formula & symmetry & case & method & result \\
\hline
W₄NbTa₃ & Cmmm & - & optB88-vdW & mean density of states in a window of roughly ±0.2 eV centred on EF 0.741 states/eV per atom \\
RuInNaH₆ & P312 & - & DFT (PBEsol) & min. optical phonon freq. at Γ (imag. as negative) 100.9 1/cm; orientationally averaged electronic relative permittivity εr,∞ 4.819; mean long-wavelength refractive index 2.195; signed birefringence (nε − nω) -0.622 \\
Rb2ZrCl2Br4 & C2/m & +2% uniaxial strain along [010] & hybrid DFT (HSE06) & theoretical direct gap Eg,dir 4.106 eV \\
Ti₈CN & Fm3̄m & - & DFT (PBEsol) & mean density of states in a window of roughly ±0.4 eV centred on EF 1.175 states/eV per atom; G_Hill 80.71 GPa; modulus of elasticity (Hill average) 208.0 GPa; maximum zone-centre vibrational frequency of the computational cell 629.6 1/cm; mixing energy relative to Ti₄N and Ti₄C in the Pm3̄m structure -4.705 meV/atom; Poisson's ratio νH in the Hill approximation 0.289 \\
AgRuMo & I4mm & - & PET-OMAD-S (machine-learned potential) & ΔEf 0.35 eV atom⁻¹ \\
CuBaAs & P6₃/mmc & - & PET-OMAD-S (machine-learned potential) & bulk elastic modulus 54 GPa \\
W₂SiC & Imm2 & - & AM05 & mean density of states in a window of roughly ±0.4 eV centred on EF 0.284 states/eV per atom \\
Ga₂Mg₃O₆ & R3m & (0001) biaxial strain, ε = -1.6% & TASK & theoretical energy gap 4.73 eV \\